DFT results

K3Gd2Cu2Mo4O20 [P1] by r2SCAN -> average volume per atom 15.6 Å^3/atom